formula & symmetry & case & method & result \\
\hline
Ba$_{2}$GeTe$_{3}$ & P-3m1 & - & DFT-PBEsol & Debye temperature from elastic constants 191.6 K \\
thortveitite-type Mg$_{2}$As$_{2}$O$_{7}$ & C2/m & +1% uniaxial deformation along [010] & PBEsol0 & strong-absorption edge at α = 10 × 10⁴ cm⁻¹ 7.124 eV; 589 nm reflectivity 6.270 %; optical constant n at 589 nm 1.668; extinction coefficient at 589 nm 0.000; optical constant n at 193 nm 1.909; extinction coefficient at 193 nm 0.044 \\
anti-CdI2-type Ti2O & P-3m1 & - & PBEsol+U & D(E) averaged from about 0.2 eV below to about 0.2 eV above E$_{F}$ 0.344 states/eV per atom; Fermi velocity averaged over the Fermi surface 4.119 10⁵ m/s \\
NiAuSn$_{6}$ & R-3 & - & HISS & average volume per atom 23.6 Å³ per atom \\
TlCdCrCl$_{6}$ & P312 & - & DFT-PBEsol & net spin moment 0.33 Bohr magnetons per atom \\
Pd$_{2}$Au$_{3}$NiIn$_{3}$ & P-62m & under 5 GPa & PBEsol+SOC & D(E) averaged from about 0.2 eV below to about 0.2 eV above E$_{F}$ 0.392 states/eV per atom \\
Si$_{2}$C$_{3}$ & Imma & (010) biaxial strain, ε = +1.6% & rVV10 & E(ε) − E(0) 9.837 meV atom⁻¹; average of the two in-plane principal stresses (tension taken as positive) 8.431 GPa \\
NaK$_{3}$ZrSe$_{2}$S$_{2}$ & Cmm2 & - & DFT (r2SCAN) & formation energy -1.40 eV atom⁻¹ \\